Ni₄CuZn₇ (space group P-1) by r²SCAN → bulk resistivity times mean free path along the axis where the product is largest 12.4 ×10⁻¹⁶ Ω m²